Computed values

1. CrMn2Ni (Fm-3m), (001) plane strained biaxially by +1.2%: PET-OMat-S (machine-learned potential) lowest zone-centre optic mode frequency (negative when imaginary) 192.2 1/cm